Simulation summary

The reaction [C6H12BO2]* + Ru(EtCp)2 → EtCp* + [C6H12BO2]Ru(EtCp)* (Ru(EtCp)2 = bis(ethylcyclopentadienyl)ruthenium) at a full inhibitor layer of pinacolborane (bound by HBpin → BC6H12O2* + ½ H2; 2.5 per nm²) on clean (0001) facet of Ru (1.57 nm² periodic slab, gas held at 10 Pa) was studied in transition-state theory on r²SCAN+rVV10 (remark: not checked against measurements; from a constrained structure, not a true saddle; with estimated vibrations), where its lg(A/s⁻¹) for the forward reaction of the adsorbed reactant, T = 250 °C equals 12.8 and its log10 k_fwd (k_fwd in s⁻¹, adsorbed reactant) at 250 °C equals -43.8.